RPBE run on scandium monosilicide (ScSi) [Cmcm, No. 63], complex formed by a Sc-site vacancy and C at an interstitial site, in a hole beside the vacant site (remark: not checked against measurements; probably only metastable against splitting into two defects) finished: formation energy relative to that of another arrangement of the same pair = -0.08 eV, formation energy relative to the most stable C site in the extreme Sc-rich limit, where a native defect has zero formation energy = 5.49 eV, formation energy relative to the most stable C site in the extreme Si-rich limit, where a native defect has zero formation energy = 0.99 eV, formation energy above that of the most favorable C site, for chemical potentials at the middle of their allowed range = 2.62 eV
RPBE run on titanium disilicide (TiSi2) [Cmcm, No. 63], complex formed by a Ti-site vacancy and C at an interstitial site, in a hole beside the vacant site (remark: not checked against measurements) finished: formation energy relative to that of another arrangement of the same pair = -0.08 eV, formation energy relative to the most stable C site in the extreme Ti-rich limit, where a native defect has zero formation energy = 2.51 eV, formation energy relative to the most stable C site in the extreme Si-rich limit, where a native defect has zero formation energy = 0.00 eV, formation energy above that of the most favorable C site, for chemical potentials at the middle of their allowed range = 0.87 eV